DFT results

Si7Ge (P-43m, no. 215), biaxial ε∥ = +2.4%, (001) plane by PBEsol => volume 20.9 Å³/atom
WC (P63mc, no. 186) by PBE => elastic constant C13 218.2 GPa, elastic constant C33 566.9 GPa, elastic constant C44 37.77 GPa